Simulation summary

orthorhombic TaBrCl4 (space group Pmmn); r2SCAN+rVV10; formation energy from the elements -1.48 eV per atom